Calculated properties

Formula & Space group & Method & Remark & Effective mass of electrons [m₀] \\
\hline
La4N2O3 & C2/m & r2SCAN & - & 1.02 \\
hexagonal SrNiO$_3$ & P6$_3$mc, hexagonal & LMBJ & - & 2.64 \\
trigonal Cd$_6$TeSe$_5$ & P31m, trigonal & WC & - & 0.04 \\
monoclinic RbKO$_2$ & C2/c, monoclinic & r2SCAN & - & 1.01 \\
monoclinic MgY$_4$Se$_7$ & Cm, monoclinic & PBEsol & - & 0.52 \\
monoclinic Mg$_4$SSe$_2$Te & C2/m, monoclinic & LDA & doubtful & 0.27 \\
trigonal BeZnSeTe & P3m1, trigonal & PBEsol & - & 0.15 \\
CaLaPTe & R3m & MVS & - & 0.40 \\
trigonal MgCdZn$_4$O$_6$ & P3m1, trigonal & TASK & - & 0.35 \\
orthorhombic PbZnSe$_2$ & Pmn2$_1$, orthorhombic & HSE06 & - & 0.45 \\
orthorhombic K$_2$NaI$_3$ & Immm, orthorhombic & TASK & - & 0.39 \\
tetragonal AgAlTe$_2$ & P$\bar{4}$m2, tetragonal & PBEsol & - & 0.09 \\
rhombohedral Ga$_3$VO$_7$ & R3m, rhombohedral & r2SCAN+rVV10 & doubtful & 5.02 \\
TiSiS4 & I41/amd & GLLB-SC & doubtful & 1.68 \\
orthorhombic Al$_6$P$_5$As & Pmm2, orthorhombic & LDA & - & 0.31 \\
monoclinic Mg$_2$Ge$_2$PBiAs$_2$ & C2, monoclinic & r2SCAN & - & 0.09 \\
monoclinic CsLiCdO$_2$ & C2/m, monoclinic & r2SCAN+rVV10 & - & 0.36 \\
rhombohedral SnPb$_3$S$_8$ & R$\bar{3}$, rhombohedral & LDA & doubtful: the gap is so narrow that the bands may be inverted & 0.65 \\
monoclinic AcLaTl$_2$Se$_3$S & Pm, monoclinic & LAK & - & 1.30 \\
monoclinic Li$_5$InO$_4$ & P2/m, monoclinic & PBEsol & - & 0.50 \\
orthorhombic Cs$_2$K$_2$Na$_3$LiTe$_4$ & Fmm2, orthorhombic & vdW-DF2 & - & 0.22 \\
trigonal BeZnS$_2$ & P3m1, trigonal & TASK & - & 0.46 \\
rhombohedral Sr$_2$BiCl & R$\bar{3}$m, rhombohedral & HSE12 & - & 0.22 \\
cubic CdThF$_6$ & Fm$\bar{3}$m, cubic & r2SCAN & - & 0.73 \\